DFT results

## clean 4H-SiC(11$\bar{2}$0) surface, surface Si atom (bonded to 3 C, and to S of the adsorbate; 0.1 Å above the adsorbate-free surface's top heavy atom) beside reacted H2S (split into SH (on Si) and H (on C)), surface coverage 0.93 nm⁻²
r²SCAN ΔSCF on r²SCAN+rVV10 geometries results
remark: its lab check passed, but had no case like this; other products may be lower
core-level Si 2p3/2 binding energy (from the vacuum level of the adsorbate-free surface, calibrated to one measured line): 105.51 eV
core-level Si 2p3/2 binding-energy shift (relative to the substrate's own line): -0.02 eV
initial-state part of the Si 2p3/2 shift (relative to the substrate's own line): -0.22 eV
final-state (screening) part of the Si 2p3/2 shift (relative to the substrate's own line): 0.20 eV

## (100)-oriented Si$_{0.5}$Ge$_{0.5}$ with a bare surface (tilted dimers, p(2×2) superstructure), surface Si atom (bonded to Si and 2 Ge, and to As of the adsorbate; 0.7 Å below the adsorbate-free surface's top heavy atom) beside intact adsorbed AsH3, surface coverage 0.82 nm⁻²
PBEsol ΔSCF on r²SCAN+rVV10 geometries results
remark: its lab check passed, but had no case like this; one random arrangement of the alloy; at best metastable, as a reacted form is lower
core-level Si 2p3/2 binding energy (from the vacuum level of the adsorbate-free surface, calibrated to one measured line): 104.76 eV
core-level Si 2p3/2 binding-energy shift (relative to the substrate's own line): 0.47 eV